First-principles data

Formula	Space group	Theory	Volume [Å³/atom]
FeMnNi$_8$Pt$_2$	C2/m	r2SCAN+rVV10	11.7
Al$_5$Si	P$\bar{6}$2m	PBEsol	15.9